DFT results

Fe5Sn (P4/mmm, tetragonal) was studied in r2SCAN+rVV10, where its formation energy equals 0.11 eV/atom.

strontium dioxide (C2/c, monoclinic) (+2.25% [010]/[001] shear strain) was studied in GGA-PBEsol (remark: doubtful: the differences between the cells may be largely numerical noise or rounding), where its hole mass (harmonic mean over directions) equals 1.641 m_e.